Computed values

Crystal	Space group	Case	Functional	Result
Al3 As4 In3 Sb2	Cm, #8	-	PBEsol+D3	computed E_gap (HOMO-LUMO) 0.000 eV
As1 Nb3 P5 Ta3	P1, #1	tungsten substituting for tantalum (next to 4 As and 2 P), 1 in 12	HSE06	computed E_gap (HOMO-LUMO) 0.000 eV
Br1 Sb1 Sr2	R-3m, #166	neutral antimony vacancy, 28-atom cell	TASK	computed E_gap (HOMO-LUMO) 0.222 eV
Co1 Cr1 Mg1 S4	Imma, #74	neutral cobalt vacancy, 28-atom cell	HSE06	computed E_gap (HOMO-LUMO) 0.000 eV; total spin moment ms of the cell 9 Bohr magnetons; max. atomic spin moment ms 2.849 Bohr magnetons